Computed values

## intermetallic Mg5Ag4Cu (P4/mmm, tetragonal), neutral missing magnesium atom (v(Mg)) (site 3 of 3), 40-atom supercell, referenced to the pure elements
MACE-MPA-0 (machine-learned potential) results
formation enthalpy: 1.6 eV

## MgMnSe2O8 (I-4m2, tetragonal), neutral missing oxygen atom (v(O)) (site 2 of 2), 36-atom supercell, referenced to the pure elements
PBEsol results
formation enthalpy: 0.6 eV

## Cd2Zn2Se3Te (Pm, monoclinic), neutral tellurium on the zinc site (Te(Zn)) (site 2 of 4), 32-atom supercell, referenced to the pure elements
PBEsol results
formation enthalpy: 2.8 eV

## iron chloride (FeCl4) (Cmmm, orthorhombic), neutral interstitial iron (Fe(i)), 30-atom supercell, Cl-rich conditions
r²SCAN results
remark: doubtful: it includes the strain energy of another functional's geometry
formation enthalpy: -1.6 eV

## intermetallic NiZnGa (P4_2/mmc, tetragonal), neutral missing nickel atom (v(Ni)), 24-atom supercell, referenced to the pure elements
MACE-MPA-0 (machine-learned potential) results
formation enthalpy: 1.3 eV

## shandite-type Co3Sn2S2, neutral missing tin atom (v(Sn)) (8-fold site), 28-atom supercell, referenced to the pure elements
PBEsol results
formation enthalpy: 2.1 eV

## Zr2TiGe2 (P4/mbm), neutral Zr vacancy, 30-atom cell, from the pure elements
r2SCAN+D3(BJ) results
formation enthalpy: 3.9 eV

## GdZnAsO (P4/nmm, tetragonal), neutral arsenic on the gadolinium site (As(Gd)), 32-atom supercell, referenced to the pure elements
HSE06 results
remark: doubtful: it includes the strain energy of another functional's geometry
formation enthalpy: 6.5 eV